Simulation summary

HSEsol run on Cs2NaVClF5 in I4mm, spins alternating (001) planes finished: largest on-site spin moment = 1.863 μ_B
r2SCAN+D3(BJ) run on NbVI6 in P-31m, +1.5% uniaxial strain along [11-20] finished: largest on-site spin moment = 2.467 μ_B, total energy per atom referenced to zero strain = 0.422 meV per atom, stress along the uniaxial loading direction (positive for tension) = 0.303 GPa
HSEsol run on Sn2CrTe2F2 in P-4m2 (remark: not the ground state) finished: largest on-site spin moment = 3.853 μ_B
hybrid DFT (HSE06) run on GdBi2O4Cl in P4/mmm finished: largest on-site spin moment = 6.902 μ_B
hybrid DFT (HSE06) run on GdCdAsO in P4/nmm, -0.8% biaxial strain in the (001) plane finished: largest on-site spin moment = 6.850 μ_B
vdW-DF-C09 run on murdochite-type Mg6MnO8, -0.5% uniaxial strain along [001] finished: largest on-site spin moment = 2.729 μ_B
HSE12 run on MnBAsO in Pmc21 finished: largest on-site spin moment = 4.329 μ_B
MS-PBEl run on NaMnAsO4 in I-4, spins parallel finished: largest on-site spin moment = 4.465 μ_B
MS1 run on LiFeI4 in P2/m, spins alternating (010) planes finished: largest on-site spin moment = 3.760 μ_B
hybrid DFT (HSE06) run on V2MoO6 in P-31m, +1.2% biaxial strain in the (0001) plane finished: largest on-site spin moment = 1.643 μ_B
DFT (PBEsol) run on CsMnVF6 in P312 finished: largest on-site spin moment = 4.426 μ_B
hybrid DFT (HSE06) run on Ba3Sc2Cr2As2O5 in I4/mmm finished: largest on-site spin moment = 3.499 μ_B